| compound | case | functional | remark | highest energy on the proposed pathway, relative to the vapor-phase reactant [eV] |
|---|---|---|---|---|
| dissociation of adsorbed MoI₄ into adsorbed MoI₃ and I on Cl-covered, Si-terminated tetragonal MoSi₂(112) (8.1 Cl nm⁻²) | surface cell area 1.24 nm² | optB88-vdW//rev-vdW-DF2 | the same calculation in rev-vdW-DF2 missed its lab check on clean surfaces' barriers; the layer has a lower arrangement that the search missed; the surface itself rearranges; the layer rearranges into a higher form than its reference, and a lower one may exist; may include a further rebuilding of the surface; no saddle, and the path may rise further | 1.28 |